HSE06@PBE predicts that K₂SnCl₆ in P2₁/c, No. 14 (+0.8% biaxial strain in the (010) plane) has a calculated band gap of 4.24 eV.
TASK gives stannite-type Ag₂ZnSnS₄ (+1.5% biaxial strain in the (110) plane) a calculated band gap of 1.11 eV.